hydroxylated monoclinic HfO2(-111), with 2.3 terminal OH and 2.3 bridging OH per nm², O atom (bonded to N, and to Hf of the surface) of intact adsorbed Co(CO)3(NO), coverage 0.76 per nm² by PBEsol ΔSCF on r2SCAN+rVV10 geometries (remark: its lab check passed, but had no case like this; a bond of the surface opens) → EB(O 1s) (adsorbate-free surface E_vac = 0, calibrated to one experimental line) 537.98 eV, O 1s binding energy shift relative to the substrate peak 2.63 eV
α-cristobalite SiO2(101) with 4.9 single silanols per nm², surface O atom (bonded to H and Si, and to Mn of the adsorbate; level with the adsorbate-free surface's top heavy atom) beside the adsorbed product of the step O-Mn(EtCp)* + H2O → O-Mn(OH)* + EtCpH (earlier: Mn(EtCp)2 binds at O-H and loses EtCp as EtCpH), coverage 0.61 per nm² by PBEsol ΔSCF on r2SCAN+rVV10 geometries (remark: its lab check passed, but had no case like this; the product may have lower forms) → EB(O 1s) (adsorbate-free surface E_vac = 0, calibrated to one experimental line) 539.55 eV, O 1s binding energy shift relative to the substrate peak 1.61 eV